{"formula": "KCl2 (010)", "sg": "C2/m", "case": "4.3 Å thin film", "xc": "DFT (r2SCAN)", "specific surface energy [J m⁻²]": 0.26}
{"formula": "Sn2OFBr (110)", "sg": "Cmme", "case": "5.1 Å thin film", "xc": "DFT (PBEsol)", "specific surface energy [J m⁻²]": 0.20}
{"formula": "VNbO4 (001)", "sg": "I41/a", "case": "12.6 Å thin film", "xc": "DFT (PBEsol)", "remark": "doubtful: the cells may differ in a second way, such as a distortion that only some of them made, so their differences needn't come from the stated change", "specific surface energy [J m⁻²]": 0.45}
{"formula": "CsRb2LaF6 (010)", "sg": "C2/m", "case": "7.0 Å thin film", "xc": "PET-MAD-S 1.6 (machine-learned potential)", "specific surface energy [J m⁻²]": 0.19}
{"formula": "Ca3SeC3 (11-20)", "sg": "P-6m2", "case": "4.0 Å thin film", "xc": "hybrid DFT (HSE06)", "specific surface energy [J m⁻²]": 0.62}
{"formula": "Ga2AlP3", "sg": "C2", "case": "(100) surface, 11.6 Å film", "xc": "DFT (PBEsol)", "specific surface energy [J m⁻²]": 0.96}
{"formula": "YbNi2P2 (100)", "sg": "I4/mmm", "case": "5.8 Å thin film", "xc": "DFT (r2SCAN)", "specific surface energy [J m⁻²]": 1.58}
{"formula": "LaIn3Bi2 (001)", "sg": "C2/c", "case": "18.4 Å thin film", "xc": "optPBE-vdW", "remark": "doubtful: it includes the strain energy of another functional's geometry", "specific surface energy [J m⁻²]": 0.43}
{"formula": "Cr2InCl6 (11-20)", "sg": "P-31m", "case": "12.4 Å thin film", "xc": "DFT (PBEsol)", "specific surface energy [J m⁻²]": 0.15}
{"formula": "GaAl3N3As", "sg": "P3m1", "case": "(11-20) surface, 8.2 Å film", "xc": "hybrid DFT (HSE06)", "remark": "doubtful: it includes the strain energy of another functional's geometry", "specific surface energy [J m⁻²]": 0.56}
{"formula": "Sr3Ir2Ga4 (010)", "sg": "C2/m", "case": "8.9 Å thin film", "xc": "HSE12s", "remark": "doubtful: it includes the strain energy of another functional's geometry", "specific surface energy [J m⁻²]": 0.89}
{"formula": "Hf5MnRh4", "sg": "P4/mmm", "case": "(110) surface, 4.5 Å film", "xc": "DFT (PBEsol)", "specific surface energy [J m⁻²]": 1.83}